First-principles data

HSE06 on r2SCAN geometries gives a Zn atom (bonded to 4 O; 3.77 Å from the defect) at an O vacancy (charge 0; the missing O was bonded to 1 In and 2 Ga; nearest metals Ga at 1.8 Å, In at 1.8 Å, Ga at 2.6 Å, Ga at 3.3 Å and Ga at 3.3 Å) in amorphous InGaZnO_x (In/Ga/Zn molar ratio 1/4/1) (remark: such values missed their lab check; a learned potential made the glass) a C_Q(⁶⁷Zn) of 26.7 MHz.
r2SCAN on HSE06 geometries predicts that an Au atom occupying a Ga lattice site (Au_Ga) in zinc-blende GaP (charge -1, spin 1/2, about Cs symmetry, nucleus: P with 3 Ga at 2.31 to 2.35 Å and 1 Au at 2.40 Å, 3.85 Å from the atom with the most spin, mean of 2 alike) (remark: the isotropic part lacks core polarization) has an isotropic ³¹P hyperfine coupling constant of 62.0 MHz and a ³¹P anisotropic hyperfine coupling constant b (A∥ = a + 2b) of 28.7 MHz.